According to LAK on r²SCAN geometries, an O atom (bonded to 2 In and 2 Zn; 2.97 Å from the defect) at interstitial H (charge -1; as H on metal; nearest metals Zn at 1.6 Å, Zn at 1.7 Å, In at 2.9 Å, In at 3.3 Å and Zn at 3.6 Å) in amorphous InZnO_x (In/Zn = 2/1) (remark: such values missed their lab check; a learned potential made the glass; usually not the lowest form at this charge; includes a lasting rearrangement of the glass) has a quadrupole coupling C_Q of ¹⁷O of 1.49 MHz.

At the LAK on r²SCAN geometries level, an O atom (bonded to 2 In and 2 Zn; 3.15 Å from the defect) at an O vacancy (charge +2; the missing O was bonded to 1 In and 3 Zn; nearest metals Zn at 2.3 Å, Zn at 2.3 Å, Zn at 2.5 Å, In at 2.5 Å and Zn at 3.1 Å) in amorphous InZnO_x (In/Zn = 1/3) (remark: such values missed their lab check; a learned potential made the glass; includes a lasting rearrangement of the glass) shows a quadrupole coupling C_Q of ¹⁷O of 1.52 MHz.

At the HSE06 on r²SCAN geometries level, an O atom (bonded to 1 In, 1 Ga and 1 Zn; to 2 In and 2 Zn without the defect; 3.18 Å from the defect) at an O vacancy (charge +2; the missing O was bonded to 1 In and 2 Ga; nearest metals In at 1.9 Å, Ga at 2.2 Å, Ga at 2.7 Å, Ga at 3.4 Å and Ga at 3.5 Å) in amorphous mixed oxide of indium, gallium and zinc in the atomic proportions 3:2:1 (remark: such values missed their lab check; a learned potential made the glass; includes a lasting rearrangement of the glass) shows a quadrupole coupling C_Q of ¹⁷O of 5.03 MHz.

According to LAK on r²SCAN geometries, an O atom (bonded to 1 Ga and 2 Zn; 2.93 Å from the defect) at an O vacancy holding one H (charge -1; as H on metal; the missing O was bonded to 2 Ga and 1 Zn; nearest metals Zn at 1.7 Å, Ga at 1.9 Å, Zn at 2.5 Å, Zn at 3.0 Å and Ga at 3.1 Å) in amorphous GaZnO_x (Ga/Zn = 1/1) (remark: such values missed their lab check; a learned potential made the glass; metals trap two of the electrons; includes a lasting rearrangement of the glass; the sign means little, as η is near 1) has a quadrupole coupling C_Q of ¹⁷O of -3.92 MHz.

According to HSE06 on r²SCAN geometries, an O atom (bonded to 1 Ga and 2 Zn; 3.16 Å from the defect) at an O vacancy holding one H (charge -1; as H on metal; the missing O was bonded to 2 Ga and 1 Zn; nearest metals Ga at 1.6 Å, Zn at 1.7 Å, Ga at 1.9 Å, Ga at 2.9 Å and Zn at 3.4 Å) in amorphous mixed oxide of indium, gallium and zinc in the atomic proportions 1:3:2 (remark: such values missed their lab check; a learned potential made the glass; it may ionize in a larger cell; metals trap two of the electrons, and in HSE06 such forms are almost never as stable as charge +1; the sign means little, as η is near 1) has a quadrupole coupling C_Q of ¹⁷O of 4.35 MHz.

At the r2SCAN level, an O atom (neighbours Ga at 1.87 Å (which has 4 O), Ga at 1.92 Å (5 O), In at 2.10 Å (6 O); 2.48 Å from the defect) at an O vacancy (charge +2; the missing O was bonded to 1 In and 2 Ga; nearest metals Ga at 2.1 Å, In at 2.2 Å, Ga at 2.6 Å, Ga at 2.8 Å and In at 3.6 Å) in amorphous InGaO_x (In/Ga = 2/1) (remark: such values missed their lab check; a learned potential made the glass; includes a lasting rearrangement of the glass) shows a quadrupole coupling C_Q of ¹⁷O of 5.26 MHz and a field-gradient asymmetry η of 0.30.

According to r2SCAN, an O atom (bonded to 1 In and 2 Ga; 3.25 Å from the defect) at an O vacancy with one H 2.7 Å away (charge -1; as H on metal; the missing O was bonded to 1 In, 1 Ga and 1 Zn; the metals nearest to the vacant site are In at 1.3 Å, Ga at 1.6 Å, Zn at 2.7 Å, In at 3.1 Å and Ga at 3.4 Å) in amorphous InGaZnO4 generated with a cooling rate of 270 K/ps (remark: such values missed their lab check; a learned potential made the glass; metals trap two of the electrons, and in HSE06 such forms are almost never as stable as charge +1) has a quadrupole coupling C_Q of ¹⁷O of 5.34 MHz and a field-gradient asymmetry η of 0.41.

At the LAK on r²SCAN geometries level, an O atom (bonded to 3 In; 3.12 Å from the defect) at an O vacancy (charge +2; the missing O was bonded to 3 In; nearest metals In at 2.3 Å, In at 2.4 Å, In at 2.4 Å, In at 3.2 Å and In at 3.5 Å) in amorphous InZnO_x (In/Zn = 5/1) (remark: such values missed their lab check; a learned potential made the glass) shows a quadrupole coupling C_Q of ¹⁷O of 5.72 MHz.

According to r2SCAN, an O atom (bonded to 3 In and 1 Zn; 2.38 Å from the defect) at an O vacancy (charge +2; the missing O was bonded to 2 In and 1 Ga; nearest metals Ga at 1.7 Å, In at 2.1 Å, In at 2.3 Å, In at 3.2 Å and Ga at 3.3 Å) in amorphous In-Ga-Zn oxide (In:Ga:Zn = 3:1:1) (remark: such values missed their lab check; a learned potential made the glass) has a quadrupole coupling C_Q of ¹⁷O of -1.50 MHz and a field-gradient asymmetry η of 0.58.

According to LAK on r²SCAN geometries, an O atom (bonded to 2 Ga and 1 Zn; 3.19 Å from the defect) at interstitial H (charge +1; as a hydroxyl; nearest metals Zn at 2.4 Å, Ga at 2.6 Å, In at 2.7 Å, Ga at 2.9 Å and Ga at 3.3 Å) in amorphous In-Ga-Zn oxide (In:Ga:Zn = 1:4:1) (remark: such values missed their lab check; a learned potential made the glass) has a quadrupole coupling C_Q of ¹⁷O of 5.20 MHz.

According to LAK on r²SCAN geometries, an O atom (bonded to 4 Zn; 3.95 Å from the defect) at interstitial H (charge +1; as a hydroxyl; nearest metals Zn at 2.4 Å, Zn at 2.4 Å, Zn at 2.4 Å, Ga at 2.6 Å and Zn at 2.8 Å) in amorphous Ga-Zn oxide (Ga:Zn = 1:2) (remark: such values missed their lab check; a learned potential made the glass; includes a lasting rearrangement of the glass) has a quadrupole coupling C_Q of ¹⁷O of 1.77 MHz.

According to LAK on r²SCAN geometries, an O atom (bonded to 1 In and 3 Zn; 3.42 Å from the defect) at an O vacancy with two H 4.1 and 4.2 Å away (charge 0; as two H on metals; the missing O was bonded to 4 In; the metals nearest to the vacant site are In at 2.3 Å, In at 2.6 Å, In at 2.6 Å, In at 2.8 Å and Zn at 3.0 Å) in amorphous In-Zn oxide (In:Zn = 1:2) (remark: such values missed their lab check; a learned potential made the glass) has a quadrupole coupling C_Q of ¹⁷O of 1.64 MHz.

According to LAK on r²SCAN geometries, an O atom (bonded to 2 Ga and 1 Zn; 2.46 Å from the defect) at interstitial H (charge -1; as H on metal; nearest metals Zn at 1.6 Å, Ga at 1.7 Å, Ga at 3.2 Å, Ga at 3.5 Å and Zn at 3.6 Å) in amorphous mixed oxide of indium, gallium and zinc in the atomic proportions 2:3:1 (remark: such values missed their lab check; a learned potential made the glass; usually not the lowest form at this charge) has a quadrupole coupling C_Q of ¹⁷O of 5.68 MHz.

At the r²SCAN with semicore states level, an O atom (bonded to 3 Ga at 1.82 to 2.05 Å) in amorphous InGaO_x (In/Ga = 1/5) (defect-free quenched configuration #3) (remark: such values missed their lab check; a learned potential made the glass) shows a quadrupole coupling C_Q of ¹⁷O of 5.01 MHz.

According to LAK on r²SCAN geometries, an O atom (bonded to 1 In and 2 Zn; 2.51 Å from the defect) at interstitial H (charge -1; as H on metal; nearest metals Ga at 1.6 Å, Zn at 1.8 Å, In at 2.5 Å, Zn at 2.7 Å and Ga at 3.1 Å) in amorphous In-Ga-Zn oxide (In:Ga:Zn = 4:1:1) (remark: such values missed their lab check; a learned potential made the glass; usually not the lowest form at this charge; includes a lasting rearrangement of the glass) has a quadrupole coupling C_Q of ¹⁷O of 4.48 MHz.

According to LAK on r²SCAN geometries, an O atom (bonded to 3 Ga; 3.00 Å from the defect) at an O vacancy (charge +2; the missing O was bonded to 3 Ga; nearest metals Ga at 1.5 Å, Ga at 2.0 Å, Ga at 2.8 Å, Ga at 3.0 Å and Ga at 3.4 Å) in amorphous GaZnO_x (Ga/Zn = 5/1) (remark: such values missed their lab check; a learned potential made the glass) has a quadrupole coupling C_Q of ¹⁷O of 5.84 MHz.

At the LAK on r²SCAN geometries level, an O atom (bonded to 1 In and 2 Ga at 1.85 to 2.11 Å) (the higher in coupling of 2 such) in amorphous InGaO_x (In/Ga = 1/2) (defect-free quenched configuration #5) (remark: such values missed their lab check; a learned potential made the glass) shows a quadrupole coupling C_Q of ¹⁷O of 5.48 MHz.

At the r2SCAN level, an O atom (bonded to 3 Ga; 2.70 Å from the defect) at interstitial H (charge +1; as a hydroxyl; nearest metals Ga at 2.4 Å, Ga at 2.5 Å, Ga at 2.5 Å, Ga at 2.6 Å and Ga at 3.0 Å) in amorphous Ga2O3 (remark: such values missed their lab check; a learned potential made the glass) shows a quadrupole coupling C_Q of ¹⁷O of 6.56 MHz and a field-gradient asymmetry η of 0.14.

According to r2SCAN, an O atom (bonded to 2 Ga and 2 Zn; 2.70 Å from the defect) at an O vacancy holding two H (charge 0; as two H on metals; the missing O was bonded to 2 Ga and 1 Zn; nearest metals Ga at 1.7 Å, Ga at 1.9 Å, Zn at 2.0 Å, Zn at 3.0 Å and Ga at 3.1 Å) in amorphous GaZnO_x (Ga/Zn = 2/1) (remark: such values missed their lab check; a learned potential made the glass) has a quadrupole coupling C_Q of ¹⁷O of -4.17 MHz and a field-gradient asymmetry η of 0.49.

According to r²SCAN with semicore states, an O atom (bonded to 3 In at 2.07 to 2.18 Å) in amorphous In2O3 (defect-free quenched configuration #5) (remark: such values missed their lab check; a learned potential made the glass) has a quadrupole coupling C_Q of ¹⁷O of 5.05 MHz.

According to r2SCAN, an O atom (bonded to 3 Ga and 1 Zn; 2.91 Å from the defect) at an O vacancy with one H 3.9 Å away (charge -1; as H on metal; the missing O was bonded to 1 In and 2 Ga; the metals nearest to the vacant site are In at 1.4 Å, Ga at 1.7 Å, Zn at 2.2 Å, Ga at 2.8 Å and Zn at 3.6 Å) in amorphous In-Ga-Zn oxide (In:Ga:Zn = 1:2:1) (remark: such values missed their lab check; a learned potential made the glass; metals trap two of the electrons, and in HSE06 such forms are almost never as stable as charge +1) has a quadrupole coupling C_Q of ¹⁷O of 2.38 MHz and a field-gradient asymmetry η of 0.68.

According to HSE06 on r²SCAN geometries, an O atom (bonded to 3 In and 1 Ga; 3.44 Å from the defect) at interstitial H (charge -1; as a hydroxyl; nearest metals Ga at 2.4 Å, In at 2.5 Å, In at 2.6 Å, Ga at 3.1 Å and In at 3.2 Å) in amorphous InGaO_x (In/Ga = 1/1) (remark: such values missed their lab check; a learned potential made the glass; metals trap two of the electrons, and in HSE06 such forms are almost never as stable as charge +1; includes a lasting rearrangement of the glass) has a quadrupole coupling C_Q of ¹⁷O of -2.30 MHz.

According to r2SCAN, an O atom (bonded to 3 In and 1 Ga; 3.99 Å from the defect) at interstitial H (charge +1; as a hydroxyl; nearest metals Ga at 2.5 Å, In at 2.5 Å, Ga at 2.7 Å, In at 2.7 Å and Ga at 3.0 Å) in amorphous InGaO_x (In/Ga = 3/1) (remark: such values missed their lab check; a learned potential made the glass; includes a lasting rearrangement of the glass) has a quadrupole coupling C_Q of ¹⁷O of 2.36 MHz and a field-gradient asymmetry η of 0.47.